LAK run on HfNbN2 (P-6m2) finished: computed band gap = 0.00 eV
PBE+D3(BJ) run on ordered Zr0.5Ti0.5SeS (P3m1) finished: cell length a = 3.556 Å, c-axis length = 23.13 Å, crystallographic density D_x = 4.734 g/cm3, mean nearest-neighbour (NN) spacing = 2.552 Å, distance from zirconium to the closest atom in its first coordination shell = 2.540 Å, maximum first-shell bond length around zirconium = 2.657 Å